Computed values

At the PBEsol on r2SCAN+rVV10 geometries level, a shorted capacitor of tetragonal (P4mm) BaTiO3 (001) between Pd(001) electrodes (16 cation planes thick, ending in TiO2 below and BaO above, fcc Pd strained to fit the film, abrupt single-domain model, polarized toward the top interface) (remark: the same calculation in HSE06 missed its lab check) shows a Schottky barrier for electrons ΦBn (P away from the contact) of 0.42 eV, an n-type Schottky barrier with polarisation pointing towards the interface of 0.60 eV, a depth of the valence-band maximum below the electrode Fermi level (P away from the interface) of 1.40 eV and a hole barrier height for polarization directed toward the interface of 1.23 eV.